First-principles data

* HfMoN2 (space group P-6m2), (11-20) surface, 5.9 Å film: PBE (remark: doubtful: it includes the strain energy of another functional's geometry) γ_surf 2.26 J m-2
* sulvanite Cu₃NbS₄ (space group No. 215), neutral vacancy on the Cu sublattice, 32-atom supercell, elemental reference states: PBEsol energy of formation 1.24 eV
* NiAl (101̄0) surface (space group No. 166), 5.5 Å thick film: PBEsol γ_surf 1.87 J m-2
* GaSb (110) surface, 4.4 Å thick film: PBE VBM depth below vacuum 4.82 eV; vs observed: ionisation energy = 4.76 eV (single crystal, (110) face, photoelectric threshold)